Computed values

ScAl4Bi4 (Pm, monoclinic) / r2SCAN+rVV10 / density 7.16 g/cm³ / energy above competing phases 59 meV/atom
MnScTiO5 (P-1, triclinic) / r2SCAN+U / density 4.22 g/cm³ / energy above competing phases 44 meV/atom
Zn3ScN3 (P6_3/mmc, hexagonal) / r2SCAN / density 5.90 g/cm³ / cohesive energy 3.91 eV/atom
Sc(AsF6)F2 (P-1, triclinic) / r2SCAN / density 3.24 g/cm³ / energy above competing phases -17 meV/atom / cohesive energy 4.44 eV/atom
cubic potassium tantalate / r2SCAN / density 7.01 g/cm³ / energy above competing phases -86 meV/atom / cohesive energy 6.39 eV/atom [expt.: density 7.012 g/cm³ (cubic perovskite)]
Rb7Cu6O13 (Cmcm, orthorhombic) / r2SCAN+U / density 3.79 g/cm³ / energy above competing phases 62 meV/atom
SrZnTe2 (P3m1, trigonal) / r2SCAN / density 4.98 g/cm³ / energy above competing phases 197 meV/atom / cohesive energy 3.06 eV/atom
Co2PdBi (P3, trigonal) / r2SCAN+rVV10 / density 10.76 g/cm³ / energy above competing phases 97 meV/atom / cohesive energy 4.30 eV/atom / states at Fermi level 0.60 per eV per atom
ZrSnSiO6 (P2_1/c, monoclinic) / r2SCAN+rVV10 / density 5.57 g/cm³ / energy above competing phases 128 meV/atom / cohesive energy 6.33 eV/atom
Cu2MoO5 (I4_1/a, tetragonal) / r2SCAN / density 5.37 g/cm³ / energy above competing phases 57 meV/atom / cohesive energy 4.83 eV/atom
BeMnO2 (P3_121, trigonal) / r2SCAN+U / density 4.27 g/cm³ / energy above competing phases 114 meV/atom
FeCuGe (Pbcm, orthorhombic) / r2SCAN / density 8.18 g/cm³ / energy above competing phases 149 meV/atom / cohesive energy 4.03 eV/atom / states at Fermi level 0.33 per eV per atom